Simulation summary

- clean W(110), reaction [Cl]* + Hf(NMe2)4 → NMe2* + [Cl]Hf(NMe2)3 (Hf(NMe2)4 = tetrakis(dimethylamido)hafnium) at a full inhibitor layer of chlorotrimethylsilane (bound by SiMe3Cl → SiC3H9* + Cl*; 2.0 per nm²), supercell area 1.48 nm², p_gas = 10 Pa: transition-state theory on optB88-vdW//r²SCAN+rVV10 (remark: not checked against measurements; from a constrained structure, not a true saddle; with estimated vibrations) log10 of the rate constant of the reaction from the adsorbed state in s⁻¹ (250 °C) -3.8
- amorphous HfO2 with 6.7 OH per nm², reaction [C4H9S]* + Ru(EtCp)2 → EtCp* + [C4H9S]Ru(EtCp) (Ru(EtCp)2 = bis(ethylcyclopentadienyl)ruthenium) at a full inhibitor layer of butanethiol (bound by BuSH + OH* → C4H9S* + H2O; 3.3 per nm²), less one molecule per cell,, 1.19 nm² cell, gas at 10 Pa: transition-state theory on rev-vdW-DF2//r²SCAN+rVV10 (remark: not checked against measurements; a lower path may exist; from a constrained structure, not a true saddle; one patch of a glass that a learned potential made; the constraint may raise the top; the true top may be higher; with estimated vibrations) log10 of the rate constant of the reaction from the adsorbed state in s⁻¹ (250 °C) -25.6
- methylated amorphous SiO2 (a model of SiOCH), with 2.8 Si-CH3 and 1.4 OH per nm², reaction O-H* + Mo(NtBu)2(NMe2)2 → O-Mo(NtBu)(NHtBu)(NMe2)2* (Mo(NtBu)2(NMe2)2 = bis(tert-butylimido)bis(dimethylamido)molybdenum), 1.45 nm² cell, gas at 10 Pa: transition-state theory on optB88-vdW//r²SCAN+rVV10 (remark: r2SCAN+rVV10 missed its lab check on sticking probabilities; one patch of a glass that a learned potential made; the slab may have a lower form; with estimated vibrations) log10 of the rate constant of the reaction from the adsorbed state in s⁻¹ (250 °C) 8.9
- amorphous Si3N4 surface with 4.3 NH2 nm⁻² and 4.3 NH nm⁻², reaction [C2H3O2]* + HfCpCl3 → Cl* + [C2H3O2]Hf(C5H5)Cl2 (HfCpCl3 = trichloro(cyclopentadienyl)hafnium) at a full inhibitor layer of acetic acid (bound by AcOH + NH2* → C2H3O2* + NH3; 4.3 per nm²), less one molecule per cell,, supercell area 1.16 nm², p_gas = 10 Pa: transition-state theory on ωB97M-V//r²SCAN+rVV10 (remark: not checked against measurements; its edge-sharing tetrahedra may be unusually reactive; one patch of a glass that a learned potential made; the slab has a lower form; with estimated vibrations) log10 of the rate constant of the reaction from the adsorbed state in s⁻¹ (250 °C) -7.1
- non-crystalline Al2O3 with 7.2 surface OH groups per square nanometer, reaction Mo(CO)6 → Mo(CO)5* + CO at a full inhibitor layer of butylphosphonic acid (bound by BuPO3H2 + OH* → PC4H10O3* + H2O; 5.4 per nm²), supercell area 1.11 nm², p_gas = 10 Pa: transition-state theory on HSE06-D3(BJ)//r²SCAN+rVV10 (remark: not checked against measurements; a structure isn't fully relaxed; from a constrained structure, not a true saddle; one patch of a glass that a learned potential made; the reference layer relaxed to a lower form; the slab has a lower form; with estimated vibrations) log10 of the rate constant of the reaction from the adsorbed state in s⁻¹ (250 °C) -110.9
- H-capped silicon (100)-(2×1) surface, one H on each atom of the dimers, reaction PCl3 → PCl2* + Cl* (opening one of the surface's Si-Si bonds), supercell area 1.18 nm², p_gas = 10 Pa: transition-state theory on HSE06-D3(BJ)//r²SCAN+rVV10 (remark: r2SCAN+rVV10 missed its lab check on sticking probabilities; with estimated vibrations) log10 of the rate constant of the reaction from the adsorbed state in s⁻¹ (250 °C) -2.4
- clean Ru(0001), reaction Ru(EtCp)(NC4H4) → Ru(EtCp)* + NC4H4* (Ru(EtCp)(NC4H4) = (ethylcyclopentadienyl)(pyrrolyl)ruthenium) at a full inhibitor layer of (dimethylamino)trimethylsilane (bound by SiMe3(NMe2) → SiC5H14N* + ½ H2; 1.9 per nm²), supercell area 1.57 nm², p_gas = 10 Pa: transition-state theory on optB88-vdW//r²SCAN+rVV10 (remark: not checked against measurements; from a constrained structure, not a true saddle; the inhibitors move aside, over an unknown barrier; the top may be a constrained point on the way into the layer; with estimated vibrations) log10 of the rate constant of the reaction from the adsorbed state in s⁻¹ (250 °C) 8.7
- pristine (100) surface of TiN, reaction Ru(PhEt)(Et-chd) → Ru(PhEt)* + Et-chd* (Ru(PhEt)(Et-chd) = (1-ethyl-1,4-cyclohexadiene)(ethylbenzene)ruthenium) at a full inhibitor layer of acetylacetone (enol) (bound by Hacac → C5H7O2* + ½ H2; 3.4 per nm²), supercell area 1.78 nm², p_gas = 10 Pa: transition-state theory on optB88-vdW//r²SCAN+rVV10 (remark: not checked against measurements; a surface atom is drawn up, over an unknown barrier; from a constrained structure, not a true saddle; its electronic state is in doubt; with estimated vibrations) log10 of the rate constant of the reaction from the adsorbed state in s⁻¹ (250 °C) -52.3
- clean Co(0001), reaction AcOH → C2H3O2* + H* (by C-H scission; AcOH = acetic acid), supercell area 0.84 nm², p_gas = 10 Pa: transition-state theory on rev-vdW-DF2//r²SCAN+rVV10 (remark: this method missed its lab check on sticking probabilities; with estimated vibrations) log10 of the rate constant of the reaction from the adsorbed state in s⁻¹ (250 °C) 5.7
- bare Mo(110), reaction MoO2Cl2 → MoO2Cl2* (between the inhibitors) at a full inhibitor layer of C6H6 (bound by C6H6 → C6H5* + ½ H2; 2.6 per nm²), 1.54 nm² cell, gas at 10 Pa: transition-state theory on optB88-vdW//r²SCAN+rVV10 (remark: not checked against measurements; from a constrained structure, not a true saddle; the inhibitors move aside, over an unknown barrier; the top may be a constrained point on the way into the layer; with estimated vibrations) log10 of the rate constant of the reaction from the adsorbed state in s⁻¹ (400 °C) 9.1
- amorphous WO3 slab with a surface OH density of 4.1 per nm², modeling the native oxide on tungsten, reaction RuCp2 → Ru(C5H5)* + C5H5* (RuCp2 = bis(cyclopentadienyl)ruthenium), supercell area 1.46 nm², p_gas = 10 Pa: transition-state theory on HSE06-D3(BJ)//r²SCAN+rVV10 (remark: r2SCAN+rVV10 missed its lab check on sticking probabilities; an upper limit; from a constrained structure, not a true saddle; one patch of a glass that a learned potential made; with estimated vibrations) log10 of the rate constant of the reaction from the adsorbed state in s⁻¹ (250 °C) -21.8
- hydroxylated monoclinic ZrO2 (-111) surface with a bridging OH density of 4.5 nm⁻², reaction O-[C4H12NSi]* + Hf(NMe2)4 → O-Hf(NMe2)3* + [C4H12NSi]NMe2* (Hf(NMe2)4 = tetrakis(dimethylamido)hafnium) at a full inhibitor layer of bis(dimethylamino)dimethylsilane (bound by SiMe2(NMe2)2 + H* → SiC4H12N* + C2H7N; 2.3 per nm²), less one molecule per cell,, supercell area 1.33 nm², p_gas = 10 Pa: transition-state theory on ωB97M-V//r²SCAN+rVV10 (remark: not checked against measurements; an unconfirmed saddle; with estimated vibrations) log10 of the rate constant of the reaction from the adsorbed state in s⁻¹ (250 °C) -25.1